## hexagonal La2O3 in P-3m1, Hf_La–Y_La, charge 0, spin 1/2, about C1 symmetry, nucleus: La with 7 O at 2.34 to 2.75 Å, 3.85 Å from the atom with the most spin
DD-PBE0 on HSE06 geometries results
remark: the isotropic part lacks core polarization
isotropic hyperfine constant a_iso of ¹³⁹La: 20.9 MHz
anisotropic HF constant b of ¹³⁹La (defined by A∥ = a + 2b): -0.42 MHz